First-principles data

We ran rev-vdW-DF2 on a Ti(CH3)Cl adsorbate on γ-phase TiAl(110) with Al termination and found that its intramolecular Ti–Cl bond length of the adsorbed species is 2.36 Å.

When Ti(N(CH3)2)2Cl2 adsorbed on Al-terminated Al3Ti(110) is calculated with rev-vdW-DF2, the intramolecular Ti–Cl bond length of the adsorbed species is 2.39 Å.

We ran rev-vdW-DF2 on Ti(N(CH3)2)2Cl2 adsorbed on N/Ti-terminated TiN(100) and found that its intramolecular Ti–Cl bond length of the adsorbed species is 2.37 Å.